Simulation summary

## Nb2Mo4IrAl (Pm)
PBEsol results
ΔE_f: -0.22 eV/atom

## Zn2GaAl2 (P2/m)
r2SCAN+rVV10 results
remark: doubtful: it includes the strain energy of another functional's geometry
ΔE_f: 0.15 eV/atom

## YTi2Ge2 (I4/mmm)
PBEsol results
ΔE_f: -0.74 eV/atom

## LaYLuF3Br6 (Cm)
PET-MAD-S 1.6+D3(BJ) (machine-learned potential) results
ΔE_f: -3.04 eV/atom

## NbVTa2 (Fm-3m)
r2SCAN+SOC results
ΔE_f: 0.04 eV/atom

## InRuAs (P-62m)
optB88-vdW results
ΔE_f: 0.22 eV/atom

## ZnPS3 (R-3)
r2SCAN+rVV10 results
ΔE_f: -0.60 eV/atom

## MgRhPtAl (F-43m)
RPA@r2SCAN results
ΔE_f: -0.93 eV/atom

## VTiSiC3 (P3m1)
r2SCAN results
ΔE_f: -0.15 eV/atom

## NaAg5Po2F2 (I4/mmm)
PBEsol results
ΔE_f: -0.43 eV/atom

## SrSc2HfO6 (R3)
BLYP results
remark: doubtful: it includes the strain energy of another functional's geometry
ΔE_f: -3.53 eV/atom

## K2AgAuTe2 (P-6m2)
HSE06 results
ΔE_f: -0.76 eV/atom

## YAg3P (P4mm)
rSCAN results
ΔE_f: -0.42 eV/atom

## Sc2Ru3Ni (R-3m)
LDA results
ΔE_f: -0.41 eV/atom

## RbBrF2 (P6_3/mmc)
BLYP results
remark: doubtful: it relaxed to a cell whose proportions differ from the given one's by over 8%
ΔE_f: -1.99 eV/atom

## Sc4Al2CN (P-3m1)
HSE06 results
remark: doubtful: it includes the strain energy of another functional's geometry
ΔE_f: -0.90 eV/atom

## ZnSnTe2 (R-3m)
BEEF-vdW results
ΔE_f: -0.22 eV/atom

## Ti2Pd2InGa (P-6m2)
r2SCAN results
ΔE_f: -0.56 eV/atom

## La3As2Te (Immm)
PBEsol results
ΔE_f: -1.60 eV/atom

## VPt2S5Se (P3m1)
HSE06+D3(BJ) results
ΔE_f: -0.66 eV/atom

## Nb3Cu (Cmmm)
PET-MAD-S 1.6 (machine-learned potential) results
ΔE_f: 0.06 eV/atom

## Ga2Al2PSb3 (R3m)
PBEsol results
ΔE_f: -0.14 eV/atom

## Sc3TiIn4 (I4/mmm)
r2SCAN results
ΔE_f: -0.50 eV/atom

## VZrCN (R-3m)
r2SCAN results
ΔE_f: -1.11 eV/atom